Formula  Space group  Theory  Remark  E_f [eV/atom]  experiment
BaRuPtO6  P312  HSE06  doubtful: it includes the strain energy of another functional's geometry  -1.2  -
ordered La2YSb0.5P1.5  Amm2  PET-OMAD-S (machine-learned potential)  -  -1.2  -
YTiPd6  Pmm2  PBEsol  -  -0.7  -
ScNi3PtAu  R3m  r²SCAN+rVV10  -  -0.5  -
Ag3PdAu2Sn8  Pm  HSE06  doubtful: it includes the strain energy of another functional's geometry  -0.1  -
stannite-type silver zinc tin sulfide  -  PBEsol  -  -0.4  -
Ru2SnPb3  Fmm2  BLYP  -  0.3  -
RuPt3  P4/mmm  MS-B86bl  doubtful: it includes the strain energy of another functional's geometry  0.0  -
ZrTiAs  I4/mmm  PBEsol  -  -1.1  -
Pd7In  I4/mmm  PBEsol  -  -0.2  -
germania  C2/c  PBEsol  -  -1.6  GeO2 (phase not stated): formation enthalpy -580 kJ/mol (298 K)
NbRuPt2  P4/mmm  LDA  -  -0.6  -
Au3Ag2  I4/mmm  r²SCAN+SOC  doubtful: it includes the strain energy of another functional's geometry  -0.1  -
Mg2Cd4S4TeSe  Cm  LDA  doubtful: it includes the strain energy of another functional's geometry  -0.8  -
Pd3AuP8  R-3  PBEsol  -  -0.4  -
Ce2PtRh5B2  I4/mmm  r2SCAN  doubtful: it includes the strain energy of another functional's geometry  -0.8  -